DFT results

Within the study of a defect in HSE06 (with r2SCAN+rVV10's lattice and size correction), S vacancy in As2SeS2 (space group P21/c) is found to have a HSE06 energy separation between the deepest anion vacancy level and the nearer band edge of 0.41 eV and a depth of the defect donor level from the conduction band edge (HSE06 hybrid functional) of 1.42 eV.